Calculated properties

crystal & symmetry & system & method & remark & result \\
\hline
In-Ga-Zn oxide (amorphous, 10:1:1 metal atomic ratio) & - & In atom (neighbours O at 2.04, 2.06, 2.07 and 2.08 Å; nearest metal Ga at 2.93 Å; 2.25 Å from the defect) at an O vacancy (charge +1; the missing O was bonded to 3 In; nearest metals In at 2.0 Å, In at 2.2 Å, In at 2.3 Å, In at 3.1 Å and In at 3.6 Å) & r²SCAN & not checked against measurements; a learned potential made the glass; it may ionize in a larger cell; this method's Ga and In couplings were 30 to 70% too small in two measured radicals; the isotropic part lacks core polarization; this form is never the stable one in HSE06 & isotropic hyperfine parameter a for In-115 357 MHz; principal ¹¹⁵In hyperfine coupling constant of least magnitude 337 MHz; ¹¹⁵In hyperfine coupling tensor principal component (intermediate in magnitude) 341 MHz; largest-magnitude principal value of the ¹¹⁵In hyperfine tensor 392 MHz \\
monoclinic zirconia & - & Cl_O center, charge 0, spin 1/2, on the O site with 3 Zr at a mean 2.09 Å, about C1 symmetry, nucleus: O with 4 Zr at 2.10 to 2.30 Å, 2.1 Å from the atom with the most spin & PBEsol on HSE06 geometries & - & isotropic hyperfine parameter a for ¹⁷O 2.28 MHz; anisotropic ¹⁷O hyperfine coupling constant b (A∥ = a + 2b) -5.77 MHz; C_Q(¹⁷O) -0.36 MHz; site spin magnetisation (Voronoi-cell integration) 0.065 electrons \\
oxygen interstitial (O_i) in amorphous Ga-Zn oxide with Ga:Zn = 1:5 & - & at a site where it rests at charge 0 as a peroxide ion, with O bonded to Zn at 1.97 Å, Zn at 2.26 Å, Zn at 2.31 Å, Zn at 2.35 Å, and O bonded to Zn at 2.01 Å, Zn at 2.16 Å & HSE06 & a learned potential made the glass; not checked against measurements, and a related check on crystals missed; the RPA puts such levels lower in energy; one site in one model & transition level (0/-2) below E_c 1.02 eV \\
Sb on Sn's site beside a vacancy of S in free-standing monolayer 1T-SnS2 & - & - & r2SCAN+rVV10 & such values missed their lab check & acceptor ionization energy (0/-1) 1.83 eV; acceptor level (0/-1) below E_c 0.12 eV; charge-state transition energy E(0/-1) on the absolute vacuum scale -5.29 eV \\
Ag & Fm-3m & free-standing 0.71 nm thick (111) film, 3 atomic layers, 300 K, current along [10-1] & r²SCAN & not checked against measurements & G_ball/W 8.76 G₀/nm; ballistic electrical conductance divided by cross-section area 0.955 ×10¹⁵ S/m²; (G_bal/A)/(G_bal/A)_bulk 1.05; conductivity ratio σ/σ_bulk assuming equal, constant relaxation times 1.03 \\
dissociation of adsorbed Si2Cl6 into 2 adsorbed SiCl3 on the Si-terminated tetragonal MoSi2(112) surface & - & - & harmonic transition-state theory on RPBE//rev-vdW-DF2 & the path may rise further; only an estimate, as no saddle converged; the reactant is unbound in this method, so this means little & lg(k_fwd/s⁻¹) at 200 °C 1.8; lg(k_fwd/s⁻¹) at 300 °C 3.6; lg(k_fwd/s⁻¹) at 400 °C 4.9 \\
the reaction Co(CH2CHCH2)(CO)3(g) + 2 SiH4(g) → CoSi2(s) + CH3CHCH2(g) + 3 CO(g) + 7/2 H2(g) & - & - & RPBE//rev-vdW-DF2 & this method missed its lab check, putting depositions too far uphill & ΔE_el for the reaction 0.32 eV; Gibbs free energy change at 200 °C for gaseous reactants and products each at 1 bar -2.60 eV; Gibbs free energy change at 300 °C for gaseous reactants and products each at 1 bar -3.17 eV; Gibbs free energy change at 400 °C for gaseous reactants and products each at 1 bar -3.73 eV \\
reaction NbCp(CO)4(g) + 2/3 Si3H8(g) → NbSi2(s) + 5/3 CH3CCH(g) + 4 CO(g) + 11/6 H2(g) & - & - & CCSD(T) with measured sublimation enthalpies and rev-vdW-DF2's formation energy of the solid & - & enthalpy change of the reaction at 298 K 1.83 eV \\
AlN(10-10) passivated with one NH2 group on every outermost Al and one H atom on every outermost N & - & band of the antisymmetric N-H stretch of weakly hydrogen-bonded NH2 bonded to Al and Mo (one mode per cell) at the reacting site after the step N-H* + MoO2Cl2 → N-MoO2Cl* + HCl, supercell cross-section 0.9 nm² & r2SCAN+rVV10 & the product may have lower forms; rough for a hydrogen-bonded group & Morse-estimated fundamental ν_01 3302 cm-1 \\
gaseous HfClBr & - & name: bromochlorohafnium & ωB97X-D3(BJ) & - & Hirshfeld atomic charge of Hf 0.42 e; Hirshfeld atomic charge of Cl -0.22 e; Hirshfeld atomic charge of Br -0.20 e \\
initially bare amorphous Al2O3, after adsorbing 9.9 HCl per nm² & - & reaction HCl(g) → HCl(surface, split or whole), 1.11 nm² cell & r2SCAN+rVV10 & not checked against measurements; a rebuilt layer, which a real surface needn't reach; one patch of a glass that a learned potential made & average reaction energy from zero to this coverage -1.12 eV; average reaction energy from 7.2 per nm² to this coverage -0.59 eV \\
SnS-structured monolayer GeS & - & at +4% strain along the zigzag axis with the other axis held, in a form with the polar displacement turned along the zigzag axis, on the polar form's lattice & LDA & not checked against measurements & total energy with respect to the polar structure 38.71 meV per 4-atom cell \\
clean ruthenium (0001) versus OH-terminated amorphous SiO2 (4.1 OH/nm²) & - & initial uptake of (benzene)(1,3-cyclohexadiene)ruthenium after the inhibitor acetylacetone (enol) (100 Pa; a full layer wherever it stays), P_prec = 10 Pa & transition-state theory on optB88-vdW//r2SCAN+rVV10 (no better than guessing on published processes) & r2SCAN+rVV10 missed its lab check on sticking probabilities; first steps on ideal surfaces, not a film's selectivity; one patch of a glass that a learned potential made; the limits are for a further step that takes 1 s or no time; the slab has a lower form; this approach missed its lab check on selectivity; uptake on Ru(0001) may be too high; uptake on SiO2 may be too low & lower bound on log10 of the ratio of uptake rates, Ru(0001) to SiO2, at 150 °C -4.9; lower bound on log10 of the ratio of uptake rates, Ru(0001) to SiO2, at 250 °C -4.4; lower bound on log10 of the ratio of uptake rates, Ru(0001) to SiO2, at 350 °C -3.7; orders of magnitude by which uptake on Ru(0001) is faster than on SiO2 at 150 °C, upper limit -3.8; orders of magnitude by which uptake on Ru(0001) is faster than on SiO2 at 250 °C, upper limit -0.4; orders of magnitude by which uptake on Ru(0001) is faster than on SiO2 at 350 °C, upper limit 1.9 \\
amorphous InGaZnO4 (cooled at 270 K/ps) & - & Ga atom (bonded to 4 O; 3.20 Å from the defect) at interstitial H (charge -1; as H on metal; nearest metals Ga at 1.6 Å, Zn at 3.0 Å, In at 3.0 Å, Zn at 3.1 Å and Ga at 3.2 Å) & LAK on r2SCAN geometries & such values missed their lab check; a learned potential made the glass; usually not the lowest form at this charge; includes a lasting rearrangement of the glass & ⁷¹Ga quadrupolar coupling constant C_Q -19.8 MHz \\
reaction AlI* → Al* + I* on Al-terminated γ-TiAl(110) & - & - & rev-vdW-DF2 & - & Al-I bond length in the transition state (breaking bond) 3.29 Å; abs(ν_imag) at the TS, rigid slab 43 cm-1; Q_ads^TS (Bader, net) -0.72 e; ZPVE correction to the forward barrier height -0.02 eV \\
P63mc ZnO containing 2.6×10²¹ cm⁻³ of Nb_Zn substitutional defects (6.25% of Zn sites) & - & neutral dopants on a regular lattice, r2SCAN cell of the dopant-free crystal, SOC off & TASK on r2SCAN geometries & the same calculation in HSE06 missed its lab check & absorption-edge blueshift of the pristine host in the rigid-band approximation (RBA) at equivalent electron doping 1.948 eV; optical mass m_opt of the unperturbed host bands filled to the same electron concentration 0.559 m0; unscreened plasmon energy of the undoped host at matched electron density in the rigid-band approximation (RBA) 2.55 eV \\